Computed values

[DFT (r2SCAN)] wurtzite GaN in P63mc, Mn on Ga's site, in its lowest form at each charge (remark: not checked against measurements): defect relaxation volume in charge state -1 at EF = E_VBM = 3.9 Å^3, V_rel (q = -1, EF = CBM) = -1.8 Å^3, dE_f/dε_∥ ((001) biaxial strain, tension positive, charge state -1, EF = E_VBM) = -45 meV/%, first derivative of the defect formation energy with respect to tensile strain, [100] uniaxial stress, q = -1, Fermi level pinned at the top of the valence band = -15 meV/%
[DFT (r2SCAN)] HfO2 in Pca21, Mg on Hf's site next to a vacancy of O, in its lowest form at each charge (remark: not checked against measurements): Ω_rel at q = 0 = 0.2 Å^3, formation energy sensitivity to equibiaxial tensile strain in the (001) plane for the defect with charge 0, ∂E_form/∂ε = 62 meV/%, strain derivative of the defect formation energy under uniaxial tension along [100], charge state 0 = 33 meV/%
[r²SCAN (VASP)] GaAs in No. 216, N substituting for As at the (110) antiphase boundary, laterally displaced from the ideal structure, net charge 0 e (e > 0): relaxation volume at a bulk-like site far from the fault plane = -28.6 Å^3
[DFT-PBEsol] rock-salt MgO, Cu_i center, lowest-energy structure on the migration pathway (remark: not checked against measurements): defect relaxation volume in charge state +1 at EF = E_VBM = 21.1 Å^3, V_rel (q = +1, EF = CBM) = 30.8 Å^3